Simulation summary

compound & symmetry & system & method & remark & result \\
\hline
CuMg2InTe4 & I-42m, No. 121 & temperature: 300 & Boltzmann equation in PET-MAD, on a structure that the potential relaxed and DFT didn't & - & MLIP-BTE ⟨κ_lat⟩ at 300 K 8.76 W/(m K); highest principal lattice thermal conductivity at 300 K from the Peierls–Boltzmann equation with a machine-learned force field 9.23 W/(m K); min. principal κ_L (300 K, BTE, MLIP) 7.82 W/(m K); ratio of largest to smallest principal lattice thermal conductivity at 300 K from the phonon Boltzmann equation with a machine-learnt potential 1.18; average lattice thermal conductivity without isotope scattering at 300 K from the Boltzmann transport equation with a machine-learned interatomic potential 8.97 W/(m K); mode-averaged relative phonon linewidth ⟨Γ/ω⟩ (MLFF + BTE, 300 K) 1.10 % \\
PbCuCrS3 & Cmcm, No. 63 & - & r2SCAN+rVV10 & - & shear elastic modulus 38 GPa; elastic modulus 97 GPa \\
Mg2Ni4Cr3Mo3O24 & Amm2, No. 38 & (100) facet & r2SCAN & - & γ_surf 0.85 J/m2 \\
NaSH & P4/nmm, No. 129 & - & HSE06 & - & HSE06 hole complexity factor 4.2; hole mass m_h along the lowest-mass direction with the HSE06 hybrid functional 1.14 m_e; HSE06 hole effective mass along the heaviest direction 5.95 m_e; HSE06 minimum direct VB1–VB2 splitting near the VBM 0.06 eV; assured valence-band Fermi surface complexity factor N_v*K* from HSE06 2.3; assured valence-band density of states effective mass at the HSE06 level 2.61 m_e \\
Zn3Ru8Te19 & Pmn2_1, No. 31 & - & r2SCAN+rVV10 & - & crystallographic density D_x 8.03 g/cm^3; energy above the lowest-energy combination of other phases 38 meV/atom; cohesive energy of the solid 3.94 eV/atom \\
NbWTc2 & Fm-3m, No. 225 & (221) facet & r2SCAN & - & γ_surf 3.02 J/m2 \\
Sc5MoTcC7 & Amm2, No. 38 & - & r2SCAN & - & volume 12.5 Å³/atom \\
CsHgAlSe3 & C2/c, No. 15 & - & HSE06 & - & calculated energy gap 2.87 eV \\
Cu3Au-type HfPt3 & - & (211) facet & r2SCAN & - & γ_surf 2.34 J/m2 \\
V3NiB5 & Cmcm, No. 63 & - & r2SCAN & - & shear elastic modulus 216 GPa; elastic modulus 517 GPa \\
ScIrSi & Pnma, No. 62 & - & r2SCAN & - & bulk modulus B_0 181 GPa \\
Hf4ReOsRh2 & P4/mmm, No. 123 & - & r2SCAN & - & volume 17.1 Å³/atom \\
KGaTe2 & I4/mcm, No. 140 & - & r2SCAN & - & E_f -0.85 eV/atom \\
MgPtO3 & P2_1/c, No. 14 & (001) facet & r2SCAN & - & E_vac − E_VBM 5.59 eV \\
NaCdSb & Pbca, No. 61 & temperature: 300 & Boltzmann equation in PET-MAD, on a structure that the potential relaxed and DFT didn't & - & MLIP-BTE ⟨κ_lat⟩ at 300 K 0.89 W/(m K); highest principal lattice thermal conductivity at 300 K from the Peierls–Boltzmann equation with a machine-learned force field 0.97 W/(m K); min. principal κ_L (300 K, BTE, MLIP) 0.85 W/(m K); ratio of largest to smallest principal lattice thermal conductivity at 300 K from the phonon Boltzmann equation with a machine-learnt potential 1.14; average lattice thermal conductivity without isotope scattering at 300 K from the Boltzmann transport equation with a machine-learned interatomic potential 0.90 W/(m K); mode-averaged relative phonon linewidth ⟨Γ/ω⟩ (MLFF + BTE, 300 K) 4.80 % \\
ScTa4C4 & I4/m, No. 87 & - & PBEsol & - & magnetic moment per atom 0.00 μ_B/atom \\
Zr2TiCl6 & P6_3/m, No. 176 & temperature: 300, grain: 20 & Boltzmann equation in r2SCAN+U+rVV10 & without scattering by spins & orientation-averaged phonon thermal conductivity at T = 300 K from r²SCAN+U Boltzmann transport calculations 11.34 W/(m K); smallest principal value of the lattice thermal conductivity tensor at 300 K from the Boltzmann transport equation with r²SCAN+U 1.32 W/(m K); lattice thermal conductivity anisotropy κ_max/κ_min at 300 K (r2SCAN+U, BTE) 12.38; mean phonon thermal conductivity κ_ph at 300 K and 20 nm grain size calculated using r2SCAN with Hubbard U and van der Waals corrections 3.4 W/(m K) \\
Be4GaO4N & Imm2, No. 44 & - & r2SCAN & - & magnetic moment per atom 0.00 μ_B/atom \\
PaC & Fm-3m & - & r2SCAN+rVV10 & - & volume 16.3 Å³/atom \\
Sr7Ca4W2Re2O24 & I4_1/a, No. 88 & - & r2SCAN & - & volume 13.8 Å³/atom \\
PaRu3B & Pm-3m, No. 221 & gap: HSE06, wavelength: 365, period: 100, width: 30, height: 150 & r2SCAN, with independent particles & - & Re(ñ) of the film at 365 nm 4.10; extinction coefficient κ of the film at a wavelength of 365 nm 3.36 \\
CaLaCo2H6 & Fm-3m & (221) surface & r2SCAN & - & γ_surf 0.70 J/m2 \\
LiBO2 & I-42d & - & r2SCAN & - & static relative permittivity 7.7 \\
BaC2O5 & Pna2_1, No. 33 & - & HSE06 & - & static relative permittivity 7.8 \\
Sr4PbO5 & I4, No. 79 & temperature: 300 & Boltzmann equation in PET-MAD, on a structure that the potential relaxed and DFT didn't & - & MLIP-BTE ⟨κ_lat⟩ at 300 K 1.91 W/(m K); highest principal lattice thermal conductivity at 300 K from the Peierls–Boltzmann equation with a machine-learned force field 2.01 W/(m K); min. principal κ_L (300 K, BTE, MLIP) 1.86 W/(m K); ratio of largest to smallest principal lattice thermal conductivity at 300 K from the phonon Boltzmann equation with a machine-learnt potential 1.08; average lattice thermal conductivity without isotope scattering at 300 K from the Boltzmann transport equation with a machine-learned interatomic potential 1.91 W/(m K); mode-averaged relative phonon linewidth ⟨Γ/ω⟩ (MLFF + BTE, 300 K) 7.11 % \\
Li5ZnN4 & P4/m, No. 83 & - & r2SCAN & - & crystallographic density D_x 3.10 g/cm^3; cohesive energy of the solid 3.06 eV/atom; total density of states (TDOS) at E_F 0.23 per eV per atom \\
Ba4PdSb2 & I-42d & - & r2SCAN & - & volume 39.5 Å³/atom \\
YSnRuO6 & Pna21 & - & r2SCAN & - & E_f -2.14 eV/atom \\
Cs3KRe2N6 & Cm & - & r2SCAN & - & volume 23.0 Å³/atom \\
CuCdAl3Sb2Te3 & Imm2, No. 44 & - & r2SCAN+rVV10 & - & shear elastic modulus 23 GPa; elastic modulus 61 GPa \\
TeSe5 & P1, No. 1 & (01-1) facet & r2SCAN+rVV10 & - & γ_surf 0.22 J/m2 \\
Cs2KSc(BO3)2 & P21 & (001) surface & r2SCAN & - & γ_surf 0.28 J/m2 \\